Calculated properties

compound, space group, system, theory, remark, result
Sr2SbSnBi, P21/m, -, PBEsol, -, B_0 29 GPa
AgCa3, P-6m2, -, PBEsol, doubtful, mean Fermi velocity ⟨v_F⟩ 3.393 10⁵ m/s
RbMg4SbBi2, P4/mmm, -, PBEsol, -, ΔH_f -0.40 eV atom⁻¹
Al2MgSe4, I-42m, -1.5% isotropic strain within the (001) plane, r²SCAN, -, static ε_r 7.4